DFT results

[GGA-PBEsol] Ni14GaAl (space group P4/mmm, tetragonal), V_Ni (q = 0) (site 5 of 5), supercell size: 32 atoms: average displacement of first-nearest-neighbor atoms away from the defect site = -0.026 Å, largest displacement of a host atom = 0.074 Å
[r²SCAN] In3Ga5Sb8 (space group P-4m2, tetragonal), V_In (q = 0) (site 2 of 2), supercell size: 32 atoms: average displacement of first-nearest-neighbor atoms away from the defect site = -0.419 Å, largest displacement of a host atom = 0.468 Å
[r²SCAN] Ca2HfPt7P3 (space group I-4m2, tetragonal), P_Pt (q = 0) (site 1 of 4), supercell size: 26 atoms: average displacement of first-nearest-neighbor atoms away from the defect site = 0.027 Å, largest displacement of a host atom = 0.539 Å
[r²SCAN] CdHgZn2S4 (space group P-42m, tetragonal), V_Cd (q = 0), supercell size: 32 atoms: average displacement of first-nearest-neighbor atoms away from the defect site = -0.134 Å, largest displacement of a host atom = 0.280 Å
[r²SCAN] LaPd8Cu4 (space group C2/m), neutral Pd vacancy (14-fold site), 26-atom cell: average displacement of first-nearest-neighbor atoms away from the defect site = -0.015 Å, largest displacement of a host atom = 0.188 Å
[r²SCAN] SnGe7 (space group P-4m2), neutral Sn vacancy, 32-atom cell: average displacement of first-nearest-neighbor atoms away from the defect site = -0.491 Å, largest displacement of a host atom = 0.498 Å
[HSE06] RbSnCl2I (space group P-1, triclinic), V_Cl (q = 0), supercell size: 30 atoms: average displacement of first-nearest-neighbor atoms away from the defect site = 1.027 Å, largest displacement of a host atom = 1.081 Å
[r²SCAN] Mg2AuIn (space group P4/mmm, tetragonal), V_Mg (q = 0), supercell size: 32 atoms: average displacement of first-nearest-neighbor atoms away from the defect site = -0.043 Å, largest displacement of a host atom = 0.165 Å